Formula & expt. & Theory & Density [g/cm³] & Energy above competing phases [meV/atom] & Cohesive energy [eV/atom] \\
\hline
β-N$_{4}$Si$_{3}$ & density 3.2 g/cm³ (ceramic, hot-pressed, >95% N4Si3); N4Si3 (hexagonal): cohesive energy 5.93 eV per atom (atomization energy from thermochemical data at 298 K) & DFT-r2SCAN & 3.20 & -500 & 6.02 \\